According to HSE06-D3(BJ)//r2SCAN+rVV10, the reaction O-H* + Mo(MeCp)(CO)2(NO) → O-Mo(CO)2(NO)* + MeCpH (Mo(MeCp)(CO)2(NO) = dicarbonyl(methylcyclopentadienyl)(nitrosyl)molybdenum) on methylated amorphous SiO2 (a model of SiOCH), with 2.8 Si-CH3 and 1.4 OH per nm² (1.45 nm² cell) (remark: not checked against measurements; one patch of a glass that a learned potential made; the slab may have a lower form) has a reaction energy from the separated reactants to the adsorbed products of -0.05 eV, a reaction energy including product desorption, relative to the separated reactants of 1.05 eV, an overall reaction energy, separated reactants to separated products (annealed surface) of 0.84 eV and a by-product desorption energy of 1.10 eV.
At the r2SCAN level, a Zn atom (neighbours O at 1.88, 1.94 and 2.11 Å; H at 1.67 Å; nearest metal In at 2.98 Å; 1.67 Å from the defect) at interstitial H (charge -1; as H on metal; nearest metals Zn at 1.7 Å, In at 1.8 Å, Ga at 3.0 Å, Zn at 3.0 Å and Ga at 3.5 Å) in a-InGaZnO$_{4}$ model prepared by cooling at 270 K/ps (remark: not checked against measurements; a learned potential made the glass; usually not the lowest form at this charge; without the cell's charged background, about 0.2 eV higher per unit of positive charge; with the core hole its sign may differ) shows an initial-state zinc 1s core-electron binding energy minus its mean value in the film without defects of 0.22 eV and an initial-state chemical shift of the Zn 1s XPS binding energy from the same atom's defect-free value of 0.22 eV.